At the HSE12s level, Sn incorporated on the vanadium sublattice in orthorhombic Cs2AgVS4 (Fddd) (16.7% Sn substitution) shows a net magnetic moment of the simulation cell (spin only) of 1 μB and a maximum spin magnetic moment on a single atom of 0.115 μB.

According to HSE03+SOC, the orthorhombic Cd4ZnS4Se (010) surface (Imm2) (thickness t = 8.1 Å) has a calculated band-gap energy of 2.28 eV.

At the PBEsol level, the tetragonal Ti5Mo3 (110) surface (P4/mmm) (thickness t = 9.0 Å) shows a calculated band-gap energy of 0.00 eV. When bulk Ti0.625Mo0.375 (alloy, bcc, Im-3m) is measured, the band gap is 0 eV (a metal, no gap).

At the rMS-RPBEl level, orthorhombic CoCrAs2 (Pmn2_1) shows a density of states N(E) averaged over approximately E_F ± 0.4 eV of 0.409 states/eV per atom, a spin polarization near the Fermi level of 37.54 % and a maximum spin magnetic moment on a single atom of 2.685 μB.

At the LDA level, Bi2S2Se (R-3m) shows a conduction-band effective mass of 0.15 m_0.

According to HSE06, the (001) surface of NiAu2Sn4 (C2/m) (11.5 Å film) (remark: doubtful: it includes the strain energy of another functional's geometry) has a specific surface energy of 0.86 J m-2.

According to r2SCAN, PdPt5AlIn (Immm) has a formation enthalpy of -0.55 eV per atom.

According to r2SCAN, tetragonal Hf2CoCu (P4/mmm) has a total magnetic moment per atom of 0.12 Bohr magnetons per atom.